cubic hafnium iron boride (Hf8Fe4B) (Fd-3m, no. 227) / DFT (r2SCAN) / ρ: 12.07 g/cm3 / energy relative to competing phases: 156 meV per atom / atomisation energy per atom: 5.91 eV per atom / DOS(EF): 0.85 per eV per atom
monoclinic NaBC5 (Pm, no. 6) / DFT (r2SCAN) / ρ: 2.00 g/cm3 / energy relative to competing phases: 26 meV per atom / atomisation energy per atom: 6.57 eV per atom
Be2P2O7 (C2/m) / r2SCAN+rVV10 / ρ: 2.31 g/cm3 / atomisation energy per atom: 5.81 eV per atom
trigonal manganese antimonide (Mn7Sb8) (P-3m1, no. 164) / r2SCAN+rVV10 / ρ: 6.86 g/cm3 / energy relative to competing phases: 29 meV per atom / atomisation energy per atom: 3.30 eV per atom / DOS(EF): 0.43 per eV per atom